monoclinic IrRb₂O₂F₄(1 1 0) surface in C2/m, 20.7 Å thin film / PBEsol / DOS within ~0.2 eV of EF: 0.555 states/eV per atom / spin polarisation near the Fermi level: 98.75 % / maximum local spin moment: 0.340 μB
tetragonal Au-Cu compound Au₃Cu₂(1 1 0) surface in I4/mmm, 4.0 Å thin film / BEEF-vdW (remark: doubtful) / DOS within ~0.2 eV of EF: 0.307 states/eV per atom